Computed values

We ran RPBE//r²SCAN+rVV10 on the reaction Sn (adatom) + As (top layer) → Sn (top layer) + As (adatom) (incorporation of an adatom) on clean Si(001)-2×1, with its top layer of As (2.36 nm² cell) (remark: not checked against measurements) and found that its energy of incorporation, negative when favorable is 0.95 eV.
We ran r²SCAN+rVV10 on the reaction Si (adatom) + Al (top layer) → Si (top layer) + Al (adatom) (incorporation of an adatom) on clean (110) surface of AlAs (1.36 nm² cell) (remark: not checked against measurements) and found that its energy of incorporation, negative when favorable is 0.01 eV.
When the reaction Sb (adatom) + Ge (top layer) → Sb (top layer) + Ge (adatom) (incorporation of an adatom) on clean Ge-terminated Si(001)-(2×1) (2.36 nm² cell) is calculated with RPBE//r²SCAN+rVV10 (remark: not checked against measurements), the energy of incorporation, negative when favorable is -0.38 eV.
When the reaction In (adatom) + Si (top layer) → In (top layer) + Si (adatom) (incorporation of an adatom) on adsorbate-free Si(001)-(2×1) (2.36 nm² cell) is calculated with HSE06-D3(BJ)//r²SCAN+rVV10 (remark: not checked against measurements; includes a change in the dimers' buckling and spins; includes a rearrangement of the surface), the energy of incorporation, negative when favorable is 0.59 eV.
When the reaction Ge (adatom) + Si (top layer) → Ge (top layer) + Si (adatom) (incorporation of an adatom) on adsorbate-free Si(001)-(2×1) (2.36 nm² cell) is calculated with HSE06-D3(BJ)//r²SCAN+rVV10 (remark: not checked against measurements), the energy of incorporation, negative when favorable is 0.05 eV.
When the reaction Al (adatom) + In (top layer) → Al (top layer) + In (adatom) (incorporation of an adatom) on pristine InP(110) (1.47 nm² cell) is calculated with HSE06-D3(BJ)//r²SCAN+rVV10 (remark: not checked against measurements), the incorporation energy (negative if favourable) is -1.10 eV.
When the reaction As (adatom) + Si (top layer) → As (top layer) + Si (adatom) (incorporation of an adatom) on clean Si(001)-(2×1) surface, εxx = εyy = −3.0% (2.22 nm² cell) is calculated with HSE06-D3(BJ)//r²SCAN+rVV10 (remark: not checked against measurements), the energy of incorporation, negative when favorable is -0.45 eV.
We ran rev-vdW-DF2//r²SCAN+rVV10 on the reaction Bi (adatom) + Si (top layer) → Bi (top layer) + Si (adatom) (incorporation of an adatom) on adsorbate-free Si(001)-(2×1) (2.36 nm² cell) (remark: not checked against measurements) and found that its energy of incorporation, negative when favorable is -0.17 eV.
When the reaction C (adatom) + Si (top layer) → C (top layer) + Si (adatom) (incorporation of an adatom) on clean Si(001)-(2×1) surface, εxx = εyy = −1.5% (2.29 nm² cell) is calculated with RPBE//r²SCAN+rVV10 (remark: not checked against measurements), the energy of incorporation, negative when favorable is -0.65 eV.
We ran RPBE//r²SCAN+rVV10 on the reaction In (adatom) + As (top layer) → In (top layer) + As (adatom) (incorporation of an adatom) on clean As-terminated Si(001)-(2×1) (2.36 nm² cell) (remark: not checked against measurements) and found that its energy of incorporation, negative when favorable is 0.72 eV.